DFT results

CoPtO2 delafossite, Ge substituting for Co, site fraction 1/7 by r²SCAN => electronic density of states near the Fermi level (within about 0.4 eV) 0.379 states/eV per atom
(110)-oriented cubic CoCaNaH6 surface [F-43m, no. 216], 7.3 Å thick by PBEsol => specific surface energy 0.6 J m-2
2H-MoTe2 [P63/mmc], Y substituting for Mo, 1 in 8 by rev-vdW-DF2 => a 3.585 angstrom, unit cell dimension c 14.01 angstrom, doped-site bond distance d_avg, averaged over the 6 nearest neighbours 2.934 angstrom, change in cell volume per atom 2.512 %
(11-20)-oriented trigonal Nb10Ge7 surface [P-31m, no. 162], 7.8 Å thick by HSE06 => electron work function 4.0 eV